Compound  System  Method  Remark  Stable charge with the Fermi level at the VBM of 4H-SiC [e]  Stable charge with the Fermi level at the CBM of 4H-SiC [e]
C_i near the SiO2/4H-SiC(1-100) interface  in 4H-SiC at 6.2 Å from interface 2, charge-dependent bonding: 1 C + 2 Si (+2), 4 Si (-2)  TASK  one site in one model; shallow levels aren't counted; the defect moves or rebonds away from this site; its depth differs with its charge  2  -2